DFT results

r2SCAN meta-GGA gives Ti4CO5 in P-1 a lattice parameter a of 2.986 Å, a cell length b of 5.948 Å and a unit-cell parameter c of 6.498 Å.
r2SCAN meta-GGA predicts that Ba$_{Sr}$ in Sr$_2$AsI in R$\bar{3}$m (1/14 substitution) has a lattice parameter a of 4.632 Å, a unit-cell parameter c of 23.66 Å, a doped-site bond distance d$_{avg}$, averaged over the 3 nearest neighbours of 3.205 Å and a volume change per atom of 1.227 %.
r2SCAN meta-GGA gives Y$_8$P$_3$Se$_4$S in R$\bar{3}$m a lattice parameter a of 8.019 Å and a unit-cell parameter c of 20.03 Å.
r2SCAN meta-GGA gives La$_{Ba}$ in Sn$_3$Zn$_6$Ba$_2$ in P31m (1/6 substitution) a lattice parameter a of 8.190 Å, a unit-cell parameter c of 4.596 Å, a doped-site bond distance d$_{avg}$, averaged over the 15 nearest neighbours of 3.438 Å and a volume change per atom of -1.304 %.
HSE06 hybrid DFT predicts that Se substituting for F in KBrF4 in I4/mcm (1 in 16) has a lattice parameter a of 6.532 Å, a unit-cell parameter c of 11.43 Å, an average distance from the dopant site to its nearest neighbor of 2.290 Å and a volume change per atom of 9.993 %.
r2SCAN meta-GGA gives Ga$_4$PAs$_2$Sb in P$\bar{4}$2m a lattice parameter a of 5.734 Å and a unit-cell parameter c of 5.726 Å.
When Ir3Ti (Pm-3m) is measured, a = 3.85 Å (AuCu3 type). GGA-PBEsol gives Cu3Au-type Ir$_3$Ti a lattice parameter a of 3.833 Å.
r2SCAN meta-GGA gives Se$_{Te}$ (next to 3 Ca, 1 La and 2 Y) in Y$_3$LaCa$_4$Te$_8$ in R$\bar{3}$m (1/16 substitution) a lattice parameter a of 8.819 Å, a unit-cell parameter c of 21.98 Å, a doped-site bond distance d$_{avg}$, averaged over the 6 nearest neighbours of 3.011 Å and a volume change per atom of -1.189 %.
r2SCAN meta-GGA gives Hf2NbTi2C5 in R-3m a lattice parameter a of 3.179 Å and a unit-cell parameter c of 38.76 Å.
Experiment gives AgYSe2 (orthorhombic, AgErSe2 type, P212121) a density of 5.79 g/cm³ (X-ray density). HSE06 hybrid DFT gives AgYSe$_2$ in P$\bar{3}$m1 a lattice parameter a of 4.070 Å, a unit-cell parameter c of 6.741 Å, a mass density of 6.092 g/cm^3, an average nearest-neighbor distance ⟨d$_{NN}$⟩ of 2.878 Å and a mean separation ⟨d⟩ between selenium and its 6 closest neighbors of 2.892 Å.
r2SCAN meta-GGA gives Pb$_{In}$ in CsCl-type InRh in Pm$\bar{3}$m (1/16 substitution) a lattice parameter a of 3.212 Å, a doped-site bond distance d$_{avg}$, averaged over the 8 nearest neighbours of 2.782 Å and a volume change per atom of 0.741 %.
r2SCAN meta-GGA gives Mo substituting for Nb in Ca2Nb2O7 in Fd-3m (1 in 8) a lattice parameter a of 10.42 Å, a doped-site bond distance d$_{avg}$, averaged over the 6 nearest neighbours of 1.953 Å and a volume change per atom of -0.350 %.
r2SCAN meta-GGA gives N$_{C}$ (next to 3 Mo and 3 Ta) in MoTa$_3$C$_2$ in P3m1 (1/8 substitution) a lattice parameter a of 3.103 Å, a unit-cell parameter c of 9.680 Å, a doped-site bond distance d$_{avg}$, averaged over the 6 nearest neighbours of 2.158 Å and a volume change per atom of -0.320 %.
r²SCAN+D3(BJ) gives Hf4S3Se4Te in P3m1 a lattice parameter a of 3.726 Å and a unit-cell parameter c of 24.70 Å.
r2SCAN meta-GGA gives ZnCu$_9$Au$_3$Ba$_6$As$_{11}$ in C222 a lattice parameter a of 6.350 Å, a cell length b of 19.00 Å and a unit-cell parameter c of 10.29 Å.
r2SCAN meta-GGA predicts that Ni$_{Cr}$ in CrNb$_2$Ta$_3$C$_6$ in P3m1 (1/4 substitution) has a lattice parameter a of 3.151 Å, a unit-cell parameter c of 15.15 Å, a doped-site bond distance d$_{avg}$, averaged over the 6 nearest neighbours of 2.172 Å and a volume change per atom of -0.026 %.
r2SCAN meta-GGA gives InAlN2 in Pm a lattice parameter a of 7.864 Å, a cell length b of 3.297 Å and a unit-cell parameter c of 7.930 Å.
r2SCAN meta-GGA predicts that Pt$_{Au}$ in CuAu in Pm$\bar{3}$m (1/16 substitution) has a lattice parameter a of 3.068 Å, a doped-site bond distance d$_{avg}$, averaged over the 8 nearest neighbours of 2.636 Å and a volume change per atom of -0.502 %.
GGA-PBEsol gives Ge$_{Si}$ in Co$_3$Si in I4/mcm (1/8 substitution) a lattice parameter a of 4.782 Å, a unit-cell parameter c of 7.255 Å, a doped-site bond distance d$_{avg}$, averaged over the 8 nearest neighbours of 2.367 Å and a volume change per atom of 0.891 %.
r2SCAN meta-GGA gives a Cl_Se center (next to 1 Ge, 3 Li and 2 Zr) in Li2GeZrSe4 in P2/m (1 in 16) a lattice parameter a of 6.697 Å, a cell length b of 3.874 Å, a unit-cell parameter c of 6.883 Å, a doped-site bond distance d$_{avg}$, averaged over the 6 nearest neighbours of 2.885 Å and a volume change per atom of -0.148 %.
r2SCAN meta-GGA gives Y2SSe2 in Immm a lattice parameter a of 3.987 Å, a cell length b of 5.671 Å and a unit-cell parameter c of 12.34 Å.
r2SCAN meta-GGA predicts that As$_{O}$ (site 5 of 5) in TiBaO$_3$ in C222$_1$ (1/18 substitution) has a lattice parameter a of 5.780 Å, a cell length b of 10.30 Å, a unit-cell parameter c of 14.50 Å, a doped-site bond distance d$_{avg}$, averaged over the 2 nearest neighbours of 2.483 Å and a volume change per atom of 7.968 %.
HSE06 hybrid DFT gives As$_{Se}$ (next to 4 Ca) in MgCa$_2$BaSe$_4$ in Cmcm (1/16 substitution) a lattice parameter a of 4.289 Å, a cell length b of 14.44 Å, a unit-cell parameter c of 14.72 Å, a doped-site bond distance d$_{avg}$, averaged over the 4 nearest neighbours of 2.954 Å and a volume change per atom of 0.668 %.
r2SCAN meta-GGA gives In$_{Sn}$ in SnCu$_2$AgSe$_4$ in I$\bar{4}$2m (1/4 substitution) a lattice parameter a of 5.781 Å, a unit-cell parameter c of 11.42 Å, a doped-site bond distance d$_{avg}$, averaged over the 4 nearest neighbours of 2.599 Å and a volume change per atom of -0.130 %.
r2SCAN meta-GGA gives Ge$_{Si}$ in ZnCuAgSiTe$_4$ in I$\bar{4}$ (1/4 substitution) a lattice parameter a of 6.090 Å, a unit-cell parameter c of 12.24 Å, a doped-site bond distance d$_{avg}$, averaged over the 4 nearest neighbours of 2.637 Å and a volume change per atom of 0.611 %.
r2SCAN meta-GGA predicts that Ru$_{Co}$ (4-fold site) in Co$_2$YP$_2$ in P4/nmm (1/16 substitution) (remark: doubtful) has a lattice parameter a of 3.911 Å, a unit-cell parameter c of 9.031 Å, a doped-site bond distance d$_{avg}$, averaged over the 4 nearest neighbours of 2.359 Å and a volume change per atom of 0.507 %.
GGA-PBEsol predicts that Mn$_4$V$_3$Si in R$\bar{3}$m has a lattice parameter a of 3.981 Å and a unit-cell parameter c of 19.61 Å.
r2SCAN meta-GGA predicts that In$_{Sn}$ (6-fold site) in Sn$_4$Rh$_6$La in P$\bar{6}$m2 (25% In substitution) has a lattice parameter a of 7.539 Å, a unit-cell parameter c of 4.108 Å, a doped-site bond distance d$_{avg}$, averaged over the 6 nearest neighbours of 2.703 Å and a volume change per atom of 0.176 %.
r2SCAN meta-GGA gives Y5SnTe4 in I4/m a lattice parameter a of 9.804 Å and a unit-cell parameter c of 6.167 Å.
r2SCAN meta-GGA gives Ge substituting for Si in CaLa2Si2 in P4/mbm (1 in 12) a lattice parameter a of 7.822 Å, a unit-cell parameter c of 4.536 Å, an average distance from the dopant site to its nearest neighbor of 2.479 Å and a volume change per atom of 0.187 %.
HSE06 hybrid DFT gives Sr$_2$NaKBr$_6$ in R3 a lattice parameter a of 7.849 Å and a unit-cell parameter c of 20.85 Å.
r2SCAN meta-GGA predicts that Se$_{Cu}$ in chalcopyrite GaCuTe$_2$ (1/16 substitution) has a lattice parameter a of 6.061 Å, a unit-cell parameter c of 12.04 Å, a doped-site bond distance d$_{avg}$, averaged over the 4 nearest neighbours of 3.021 Å and a volume change per atom of 1.163 %.